Relaxed structures from a DFT study of the reaction O-H* + SiCl4 → O-SiCl3* + HCl (first ligand exchange) on hydroxylated anatase TiO2(001), with 4.7 terminal OH per nm²

They can include metastable forms and reference structures, such as a clean host or a free molecule. Learned potentials proposed many of the starting structures, and made any amorphous part.

A slab (Cl3H11O78SiTi36), relaxed in r2SCAN+rVV10 with the first 63 atoms held:
129
Lattice="11.3252 0 0 0 11.3252 0 0 0 30" pbc="T T F"
H 8.209 0.358 6
H 1.219 0.565 6.51
H 5.074 3.081 6.616
O 7.602 0.597 6.709
H 11.316 2.146 6.725
O 0.296 0.587 6.818
O 3.492 0.589 6.821
H 3.692 1.567 6.768
H 7.426 2.144 6.76
O 11.254 3.138 6.788
O 4.137 3.077 6.883
O 7.269 3.125 6.881
O 0.017 5.879 7.621
O 3.733 5.895 7.627
O 7.56 5.909 7.598
O 11.28 9.149 7.622
O 3.805 9.166 7.598
O 7.571 9.197 7.658
Ti 11.31 4.165 8.206
Ti 3.755 10.856 8.22
Ti 7.536 10.867 8.233
Ti 3.772 4.221 8.28
Ti 7.527 4.213 8.252
Ti 11.322 10.812 8.269
Ti -0.001 7.499 8.414
Ti 3.772 7.538 8.405
Ti 7.549 7.511 8.417
O 9.453 11.131 8.65
O 5.666 11.151 8.643
O 1.91 3.917 8.657
O 9.411 4.004 8.693
O 5.645 4.198 8.778
O 5.663 7.532 8.775
O 9.435 7.519 8.785
O 1.884 7.566 8.781
O 1.871 10.9 8.752
O 3.765 3.738 10.233
O 7.541 3.722 10.218
O 11.323 3.737 10.187
O 7.551 11.246 10.197
O 11.315 11.25 10.237
O 3.781 11.277 10.204
O 3.774 7.502 10.328
O 7.546 7.479 10.333
O 11.324 7.494 10.337
Ti 1.874 3.714 10.639
Ti 9.431 3.734 10.633
Ti 5.655 11.305 10.639
Ti 9.438 11.298 10.65
Ti 5.659 3.75 10.664
Ti 1.887 7.501 10.727
Ti 5.658 7.518 10.728
Ti 9.437 7.51 10.728
Ti 1.89 11.271 10.658
O 1.877 1.839 11.058
O 5.665 1.846 11.06
O 9.434 1.844 11.06
O 1.883 5.615 11.093
O 5.657 5.632 11.125
O 9.435 5.617 11.103
O 1.894 9.389 11.119
O 5.66 9.404 11.093
O 9.427 9.398 11.096
O 1.9 11.294 12.645
O 5.654 11.286 12.605
O 9.421 11.299 12.635
O 1.868 3.723 12.67
O 5.664 3.732 12.694
O 9.441 3.73 12.679
O 1.889 7.506 12.696
O 5.657 7.52 12.694
O 9.434 7.515 12.687
Ti 1.89 9.407 13.038
Ti 5.66 9.411 13.03
Ti 9.426 9.417 13.027
Ti 1.889 1.843 13.108
Ti 5.656 1.833 13.079
Ti 9.427 1.862 13.1
Ti 1.886 5.587 13.107
Ti 5.667 5.596 13.128
Ti 9.429 5.599 13.114
O 3.774 9.441 13.435
O 7.543 9.423 13.429
O 11.321 9.462 13.416
O 7.546 1.838 13.507
O 11.314 1.832 13.549
O 3.774 1.864 13.524
O 0.002 5.654 13.526
O 3.768 5.638 13.55
O 7.55 5.634 13.567
O 5.668 1.395 14.966
O 1.9 1.6 15.048
O 1.882 9.409 14.985
O 5.657 9.387 14.989
O 9.437 9.378 14.975
O 9.398 1.657 15.071
O 1.871 5.759 15.089
O 5.647 5.789 15.1
O 9.465 5.812 15.072
Ti 11.319 9.45 15.323
Ti 3.772 9.407 15.352
Ti 7.546 9.372 15.352
Ti 3.786 1.383 15.497
Ti 7.538 1.358 15.474
Ti 11.322 1.452 15.514
Ti 3.78 6.046 15.523
Ti 0.002 6.077 15.495
Ti 7.56 6.031 15.564
O 0.027 7.744 16.045
O 3.735 7.719 16.1
O 7.552 7.741 16.142
O 7.58 11.016 16.135
O 11.301 11.066 16.121
O 3.755 11.016 16.159
O 0.01 2.54 16.891
O 4.032 2.474 16.863
O 7.182 2.481 16.882
H 3.883 3.456 17
H 7.549 4.027 17.048
O 3.73 4.999 17.041
O 7.626 5.018 16.995
H 11.299 3.504 17.062
H 6.248 2.473 17.158
O 11.287 5.192 17.161
H 3.2 5.314 17.788
Si 11.212 5.75 18.672
Cl 9.767 7.138 18.917
Cl 1.69 6.618 19.133
Cl 10.903 4.202 19.931

A slab (Cl3H11O78SiTi36), relaxed in r2SCAN+rVV10 with the first 63 atoms held:
129
Lattice="11.3252 0 0 0 11.3252 0 0 0 30" pbc="T T F"
H 8.209 0.358 6
H 1.219 0.565 6.51
H 5.074 3.081 6.616
O 7.602 0.597 6.709
H 11.316 2.146 6.725
O 0.296 0.587 6.818
O 3.492 0.589 6.821
H 3.692 1.567 6.768
H 7.426 2.144 6.76
O 11.254 3.138 6.788
O 4.137 3.077 6.883
O 7.269 3.125 6.881
O 0.017 5.879 7.621
O 3.733 5.895 7.627
O 7.56 5.909 7.598
O 11.28 9.149 7.622
O 3.805 9.166 7.598
O 7.571 9.197 7.658
Ti 11.31 4.165 8.206
Ti 3.755 10.856 8.22
Ti 7.536 10.867 8.233
Ti 3.772 4.221 8.28
Ti 7.527 4.213 8.252
Ti 11.322 10.812 8.269
Ti -0.001 7.499 8.414
Ti 3.772 7.538 8.405
Ti 7.549 7.511 8.417
O 9.453 11.131 8.65
O 5.666 11.151 8.643
O 1.91 3.917 8.657
O 9.411 4.004 8.693
O 5.645 4.198 8.778
O 5.663 7.532 8.775
O 9.435 7.519 8.785
O 1.884 7.566 8.781
O 1.871 10.9 8.752
O 3.765 3.738 10.233
O 7.541 3.722 10.218
O 11.323 3.737 10.187
O 7.551 11.246 10.197
O 11.315 11.25 10.237
O 3.781 11.277 10.204
O 3.774 7.502 10.328
O 7.546 7.479 10.333
O 11.324 7.494 10.337
Ti 1.874 3.714 10.639
Ti 9.431 3.734 10.633
Ti 5.655 11.305 10.639
Ti 9.438 11.298 10.65
Ti 5.659 3.75 10.664
Ti 1.887 7.501 10.727
Ti 5.658 7.518 10.728
Ti 9.437 7.51 10.728
Ti 1.89 11.271 10.658
O 1.877 1.839 11.058
O 5.665 1.846 11.06
O 9.434 1.844 11.06
O 1.883 5.615 11.093
O 5.657 5.632 11.125
O 9.435 5.617 11.103
O 1.894 9.389 11.119
O 5.66 9.404 11.093
O 9.427 9.398 11.096
O 5.651 11.285 12.6
O 9.424 11.301 12.638
O 1.879 3.721 12.663
O 5.662 3.725 12.699
O 9.427 3.728 12.671
O 1.892 7.499 12.694
O 5.656 7.523 12.693
O 9.421 7.505 12.691
O 1.891 11.298 12.656
Ti 1.894 9.416 13.032
Ti 5.655 9.409 13.027
Ti 9.41 9.424 13.022
Ti 5.658 1.827 13.078
Ti 1.887 1.863 13.109
Ti 9.426 1.877 13.098
Ti 1.892 5.601 13.115
Ti 5.664 5.595 13.123
Ti 9.419 5.607 13.127
O 3.774 9.426 13.43
O 7.534 9.415 13.423
O 11.317 9.389 13.373
O 3.766 1.838 13.524
O 7.553 1.817 13.507
O 11.313 1.81 13.533
O 3.773 5.639 13.536
O -0.001 5.592 13.551
O 7.542 5.634 13.563
O 5.669 1.4 14.958
O 1.879 9.444 14.976
O 9.427 9.442 14.962
O 5.653 9.459 14.991
O 1.889 1.772 15.096
O 9.408 1.796 15.106
O 1.898 5.762 15.081
O 5.64 5.828 15.089
O 9.441 5.764 15.087
Ti 3.769 9.442 15.347
Ti 7.541 9.416 15.348
Ti 11.315 9.359 15.253
Ti 3.79 1.428 15.5
Ti 7.54 1.408 15.483
Ti 11.318 1.548 15.496
Ti 11.323 5.826 15.517
Ti 3.779 6.081 15.513
Ti 7.55 6.059 15.562
O 11.313 7.652 15.798
O 11.308 11.165 15.887
O 3.734 7.765 16.09
O 7.555 7.783 16.117
O 7.607 11.066 16.137
O 0.005 3.915 16.188
O 3.713 11.067 16.152
O 4.141 2.512 16.859
O 7.116 2.528 16.866
H 3.988 3.498 16.968
O 3.761 5.032 17.023
O 7.541 5.08 17.01
H 6.164 2.523 17.093
H 7.485 4.09 17.083
O 11.298 1.939 17.452
H 3.069 5.134 17.694
Si 0.022 3.659 17.812
Cl 0.188 5.954 17.994
H 11.317 1.279 18.151
Cl 1.746 3.454 18.97
Cl 9.663 3.624 18.99
